Calculated properties

Within MACE-MPA-0 (machine-learned potential), LaGd3S6 (space group P3m1) is found to have a shear modulus (VRH average) of 17.58 GPa, an isotropic Young's modulus in the Voigt–Reuss–Hill (VRH) scheme of 48.41 GPa, a c11 of 96.12 GPa, a c12 of 61.73 GPa, a c13 of 53.97 GPa and a c33 of 70.47 GPa.